Computed values

[HSE06 on r2SCAN geometries] amorphous InGaZnO4, Ga atom (bonded to 5 O; 3.74 Å from the defect) at interstitial H (charge -1; as a hydroxyl; nearest metals Zn at 2.4 Å, Ga at 2.5 Å, Ga at 2.5 Å, In at 2.7 Å and Zn at 3.2 Å) (remark: such values missed their lab check; a learned potential made the glass; metals trap two of the electrons, and in HSE06 such forms are almost never as stable as charge +1; includes a lasting rearrangement of the glass; the sign means little, as η is near 1): NQCC C_Q for Ga-71 = -12.6 MHz